First-principles data

[HISS] Cu3Ir (10-10) (space group P63/mmc), 13.4 Å thin film: work function Φ = 5.1 eV
[hybrid DFT (HSE06)] Rb2ZrCl4Br2 (space group C2/m), (010) surface, 10.9 Å film: average nearest-neighbor distance ⟨dNN⟩ = 2.718 Å, film thickness (nucleus to nucleus) = 10.79 Å, shortest nearest-neighbor distance = 2.429 Å
[hybrid DFT (HSE06)] ordered Mg2Si0.25Ge0.75 (space group Pm-3m), Sb substitutional on Ge, 1/6 substitution: computed width of the largest electronic gap close to EF = 0.341 eV, computed energy separation between the highest filled and lowest empty states = 0.000 eV
[DFT (r2SCAN)] La2Ba2Si3Ge (space group Cm): E_f = -0.7 eV/atom
[DFT (PBEsol)] PtZr2Si2 (space group Immm): volume per atom = 17 A^3/atom
[hybrid DFT (HSE06)] ordered Ta0.25Nb0.75P (space group P1), Zr substitutional on Ta, 1/4 substitution: computed energy separation between the highest filled and lowest empty states = 0.000 eV
[hybrid DFT (HSE06)] Mg4Sr (110) (space group I4/m), 15.2 Å thin film (remark: doubtful: it includes the strain energy of another functional's geometry): surface energy per unit area = 0.6 J/m^2
[DFT (PBEsol)] Ni2Co2GeSi3 (110) (space group Fmm2), 6.6 Å thin film: density of states within about 0.2 eV of the Fermi energy = 0.639 states/eV per atom, spin polarization P close to the Fermi level = -2.52 %
[DFT (PBEsol)] Ta4C2SbAs (11-20) (space group P-6m2), 5.0 Å thin film: density of states within about 0.2 eV of the Fermi energy = 0.627 states/eV per atom
[rev-vdW-DF2] FeYB (100) (space group P4/nmm), 8.8 Å thin film (remark: doubtful: it includes the strain energy of another functional's geometry): surface energy per unit area = 2.1 J/m^2
[hybrid DFT (HSE06)] AlLa6Sb2 (10-10) (space group P-62m), 14.7 Å thin film: work function Φ = 2.7 eV
[hybrid DFT (HSE06)] Cs2Zn2STe2 (space group C2/m): computed electronic band gap = 2.3 eV
[PBEsol+DMFT] AlGaMn (space group P42/mmc), neutral Ga-on-Mn antisite, supercell of 24 atoms: maximum long-time d-shell magnetic moment in the paramagnetic phase = 1.440 Bohr magnetons, maximum equal-time d-shell moment = 2.342 Bohr magnetons
[DFT (LDA)] TiSnPt2Se8 (space group P-1), Nb substituting for Pt, 1 in 4: density of states within about 0.4 eV of the Fermi energy = 0.287 states/eV per atom
[PET-OMat-S (machine-learned potential)] Ru2FeSc3Si3 (space group Amm2): θD from elastic constants = 491.8 K
[hybrid DFT (HSE06)] BiSbSeTe2 (space group R3m), sheet, 2 layers (remark: doubtful): ionization energy = 5.4 eV
[DFT (PBEsol)] SnVTi2 (110) (space group P4/mmm), 4.7 Å thin film: surface energy per unit area = 1.7 J/m^2
[DFT (PBEsol)] Ag2K2GeSe4 (010) (space group Fddd), 10.2 Å thin film: surface energy per unit area = 0.2 J/m^2
[WC] InAu6Hf (space group C2/m), neutral Au-on-In antisite, supercell of 32 atoms: density of states within about 0.4 eV of the Fermi energy = 0.304 states/eV per atom
[r²SCAN+rVV10] GeBi2Te4 (space group R-3m), W substituting for Bi, 1 in 8: substitutional energy = 2.1 eV
[SOGGA11] Sr9Al8SnSi18 (space group C2/m), close pair: density of states within about 0.4 eV of the Fermi energy = 0.221 states/eV per atom
[r²SCAN+D4] BaN6 (barium azide) (space group P21/m), La substitutional on Ba, 1/4 substitution: computed width of the largest electronic gap close to EF = 3.884 eV, computed energy separation between the highest filled and lowest empty states = 0.000 eV
[DFT (r2SCAN)] InV4C2As (11-20) (space group P-6m2), 6.0 Å thin film: density of states within about 0.2 eV of the Fermi energy = 0.854 states/eV per atom
[DFT (LDA)] InLa3O3 (space group C2/m), neutral interstitial O, vs. pure elements, 28 atoms/cell (remark: doubtful: it includes the strain energy of another functional's geometry): formation energy E_f = -4.8 eV
[DFT (r2SCAN)] PdCo2Sn4 (space group P-1): density of states within about 0.4 eV of the Fermi energy = 0.684 states/eV per atom
[hybrid DFT (HSE06)] Zn3Ag4 (100) (space group I4/mmm), 7.6 Å thin film: density of states within about 0.2 eV of the Fermi energy = 0.288 states/eV per atom
[DFT (PBEsol)] MgAc2O4 (space group I4/mmm): lowest optical phonon frequency at Γ (imaginary shown as negative) = 61.63 cm-1
[DFT (r2SCAN)] W5RuPt4 (space group P4/mmm), (101) surface, 10.8 Å film: density of states within about 0.2 eV of the Fermi energy = 0.876 states/eV per atom
[PET-OMat-S (machine-learned potential)] PdAuAg4 (space group C2/m), (010) surface, 8.1 Å film: surface energy per unit area = 0.9 J/m^2
[r²SCAN+SOC] MoV2Nb (110) (space group P4/mmm), 8.7 Å thin film: computed electronic band gap = 0.0 eV
[hybrid DFT (HSE06)] Ga4SiO8 (space group C2/m): computed electronic band gap = 4.6 eV
[rVV10] GeSbTe3 (space group P21/m), sheet, 2 layers: work function Φ = 5.2 eV